formula & case & method & remark & result \\
\hline
Mo substituting for Cu at the (101)[010] symmetric tilt grain boundary in θ-CuAl2 & substituting for Cu 1.3 Å from the boundary plane, one solute atom per 0.92 nm² & r2SCAN meta-GGA & not checked against measurements; a lower structure of the clean boundary exists; the solute relaxes over 1 Å off that site & ΔE$_{seg}$ from a substitutional site in bulk CuAl$_2$ (negative = attractive) -0.26 eV \\
SiClN(C(CH3)(NCH3))(CH3) adsorbed on Ni/Si-terminated NiSi(111) & - & optB88-vdW//rev-vdW-DF2 & the same calculation in rev-vdW-DF2 missed its lab check; some starts fell apart, so it may be short-lived & formation energy with respect to gaseous CH$_4$, NH$_3$, SiH$_4$, HCl and H$_2$ 1.20 eV \\
gas-phase protolysis CuCl + (CH3)2NNH2 → Cu(CH3N(CH3)NH) + HCl & - & collision-limit rate theory on ωB97M-V//ωB97X-D3(BJ) & this method missed its lab check on rates; no saddle was found, and the real rate may be far lower; the pair may be trapped as a complex & log10 P$_{rxn}$ per collision (upper limit, 100 °C, high-P limit) -17.8; log10 P$_{rxn}$ per collision (upper limit, 200 °C, high-P limit) -14.1; log10 P$_{rxn}$ per collision (upper limit, 300 °C, high-P limit) -11.7; log10 P$_{rxn}$ per collision (upper limit, 400 °C, high-P limit) -10.1 \\
Si(001)-2×1 with all other surface sites capped by H & band of the rock of GeH3 bonded to Ge (2 modes per cell) at the reacting site before the step GeH3* → GeH* + H2(g) (at the two atoms of one dimer (Ge-GeH3 and Ge-H)), cell area 2.4 nm² & rev-vdW-DF2 & not checked against measurements & absolute IR intensity A per cell (E-field perpendicular to the surface) 1.3 km/mol \\